[DFT (r2SCAN)] NiSi2 (Fm-3m), O trapped at a vacancy of Si, O next to 1 Si and 2 Ni: vibrational energy ħω of O in the fixed host (lowest of three modes) = 17 meV, vibrational energy ħω of O in the fixed host (middle of three modes) = 47 meV, vibrational energy ħω of O in the fixed host (highest of three modes) = 85 meV
[DFT (r2SCAN)] HfB2 (P6/mmm), O migration by the interstitial mechanism, at the highest saddle for diffusion in three dimensions, O next to 2 B: vibrational energy ħω of O in the fixed host (lower of two modes across the path) = 92 meV, vibrational energy ħω of O in the fixed host (higher of two modes across the path) = 102 meV